DFT results

According to HSEsol, KCu2P (P4/nmm) has an average volume per atom of 22 A^3/atom. At the RPBE against the same structure level, BaTiO3 (Cmc21) (compare: structure) shows a ΔE (RPBE) relative to the lower-lying structure in the trial report of -2 meV atom⁻¹. According to r2SCAN, AlCuLiNi (F4̄3m) has an average volume per atom of 12 A^3/atom. At the PBE level, spinel Cl₄Li₂Zn shows a G of 15.2 GPa and a Young's modulus E of 39 GPa. According to PBE, NiTe₄Ti₂ (C2/m) has a calculated density of 6.86 g cm⁻³, a signed distance to the hull of all other phases (positive above) of 54 meV atom⁻¹, a crystal binding energy relative to isolated atoms of 4.13 eV/atom and a N(EF) of 0.53 per eV per atom. At the r2SCAN level, Pa₃Rh₃Th₄ (P6₃mc) shows an average volume per atom of 26 A^3/atom. At the r2SCAN+U+rVV10 level, Br₂Cl₁₀Fe₅ (P2/m) shows a calculated density of 3.33 g cm⁻³ and a signed distance to the hull of all other phases (positive above) of 22 meV atom⁻¹. At the PBE level, Ge₂Nb₂Ru₃ (R3m) shows a calculated lowest direct bandgap of 0.62 eV. According to r2SCAN, BiO₃Sb (R3̄) has a calculated VBM–CBM gap of 2.6 eV. At the r2SCAN level, TaOsSi (Pnma) shows a bulk modulus K of 281 GPa. According to r2SCAN+rVV10, S₆Sn₂Te (P3̄1m) has an average volume per atom of 24 A^3/atom. At the PBE level, AuPdSi₂Zr (I4̄m2) shows a calculated density of 8.97 g cm⁻³, a signed distance to the hull of all other phases (positive above) of 64 meV atom⁻¹, a crystal binding energy relative to isolated atoms of 4.98 eV/atom and a N(EF) of 0.34 per eV per atom. According to r2SCAN, C₄Cr₄U (I4/m) (spin polarisation off) has a calculated density of 8.72 g cm⁻³, a crystal binding energy relative to isolated atoms of 5.63 eV/atom and a N(EF) of 0.899 per eV per atom. At the PBEsol+DMFT at 600 K with a fixed double counting level, Te₂V (C2/m) (double counting: fixed, kelvin: 600) shows a magnetic-ion PDOS normalized to the total DOS at the poorer DMFT gap edge (0 when the gap is absent or determined by a wide band) of 0.0 %. At the PBE level, LaHg3 (P63/mmc) shows a formation energy per atom of -0.5 eV/atom. At the HSE06 level, Cs₂Se₃Sn (Cmcm) shows a calculated VBM–CBM gap of 1.3 eV. At the r2SCAN level, LiFeAlH6 (R3) shows a formation energy per atom of -0.2 eV/atom. According to r2SCAN, LaPt3Ga2 (P6/mmm) has a calculated density of 13.06 g cm⁻³, a signed distance to the hull of all other phases (positive above) of -9 meV atom⁻¹, a crystal binding energy relative to isolated atoms of 5.45 eV/atom and a N(EF) of 0.31 per eV per atom. According to r2SCAN, BaIn₂Pt (Cmcm) has a formation energy per atom of -0.8 eV/atom. At the r2SCAN+rVV10 level, Cu3NbS4 (Fmm2) shows a magnetic moment per atom of 0.0 Bohr magnetons per atom. At the r2SCAN+rVV10 level, PBr3 (Pnma) shows an average volume per atom of 32 A^3/atom. At the r2SCAN+rVV10 level, AlGaH₈Mg (P2) shows a formation energy per atom of 0.0 eV/atom. According to PBE, Al₈CeFe₄ (I4/mmm) has a maximum local magnetic moment of 1.53 Bohr magnetons, a saturation magnetization of 0.00 T, a magnitude of the spin polarization at the Fermi level of 0.0 % and a FM stabilisation energy against the most favourable competing order of -3 meV per magnetic atom. According to r2SCAN+rVV10, RbCuCl3 (Pbcn) has a magnetic moment per atom of 0.0 Bohr magnetons per atom. At the PBE level, CMn₃Sn (R3̄m) shows a calculated density of 8.12 g cm⁻³, a signed distance to the hull of all other phases (positive above) of 46 meV atom⁻¹, a crystal binding energy relative to isolated atoms of 4.56 eV/atom and a N(EF) of 0.70 per eV per atom. At the r2SCAN level, BeRe₃Ru₂ (P6̄2m) shows a calculated density of 15.73 g cm⁻³, a crystal binding energy relative to isolated atoms of 6.49 eV/atom and a N(EF) of 0.473 per eV per atom. According to r2SCAN+rVV10, MnCl3 (R3) has a calculated lowest direct bandgap of 0.56 eV. According to r2SCAN+U, Cl₄K₂W (P4/mmm) has an average volume per atom of 30 A^3/atom. At the r2SCAN+U level, LiO₈V₃Zn₂ (C2/m) shows a calculated density of 4.86 g cm⁻³ and a signed distance to the hull of all other phases (positive above) of 14 meV atom⁻¹. According to HSE06, Cu₂S₂Sr (P3̄m1) has a calculated VBM–CBM gap of 2.2 eV. At the G0W0 from r2SCAN (with r2SCAN's spin-orbit coupling added) level, FLuS (P4/nmm) shows a calculated spin-orbit-corrected G0W0 minimum direct gap of 2.88 eV and a lowest direct bandgap relative to the fundamental bandgap (one-shot GW with spin-orbit interaction) of 0.00 eV. At the DD-r2SCANH with spin-orbit coupling level, scheelite GeO₄Th shows a calculated VBM–CBM gap of 7.2 eV.